DFT-PBEsol gives a TiPt8(100) slab [I4/mmm] (16.6 Å slab) a density of states within about 0.2 eV of the Fermi energy of 1.040 states/eV per atom.
hybrid DFT (HSE06) gives a TaMoNiAl(110) slab [F-43m] (8.7 Å slab) a density of states within about 0.2 eV of the Fermi energy of 0.391 states/eV per atom.
hybrid DFT (HSE06) predicts that the (001) surface of CaRhBi [Pnma] (15.9 Å film) (remark: doubtful: the cells may differ in a second way, such as a distortion that only some of them made, so their differences needn't come from the stated change) has a density of states within about 0.2 eV of the Fermi energy of 0.438 states/eV per atom.
N12 gives a SrCuGe(11-20) slab [P63/mmc] (8.3 Å slab) a density of states within about 0.2 eV of the Fermi energy of 0.888 states/eV per atom.
r²SCAN+SOC predicts that a VPt4(110) slab [I4/m] (8.7 Å slab) has a density of states within about 0.2 eV of the Fermi energy of 1.098 states/eV per atom.
hybrid DFT (HSE06) gives CaAuCuGe2 [I-4m2] a density of states within about 0.2 eV of the Fermi energy of 0.257 states/eV per atom.
hybrid DFT (HSE06) gives a Ba3CuIn(010) slab [C2/m] (8.6 Å slab) a density of states within about 0.2 eV of the Fermi energy of 0.851 states/eV per atom.
DFT-PBEsol predicts that MnAg3S4 [I-42m] has a density of states within about 0.2 eV of the Fermi energy of 0.283 states/eV per atom, a DOS spin polarization near EF of 82.32 %, a Voigt–Reuss–Hill shear modulus of 10.86 GPa, an E_Hill of 31.01 GPa, a stiffness matrix element C11 of 88.04 GPa and a stiffness matrix element C12 of 70.20 GPa.
hybrid DFT (HSE06) predicts that CrRu5Si4 [P4/mmm] (remark: not the ground state) has a density of states within about 0.2 eV of the Fermi energy of 0.194 states/eV per atom and a largest local spin magnetic moment μ_spin of 3.010 μB.
N12 predicts that NiCuAl [Cmcm] has a density of states within about 0.2 eV of the Fermi energy of 0.312 states/eV per atom.
hybrid DFT (HSE06) predicts that CaNiSiGe2 [I4mm] has a density of states within about 0.2 eV of the Fermi energy of 0.264 states/eV per atom.
r²SCAN+D3(BJ)+SOC gives a PtPd3(11-20) slab [P-6m2] (6.8 Å slab) a density of states within about 0.2 eV of the Fermi energy of 1.689 states/eV per atom.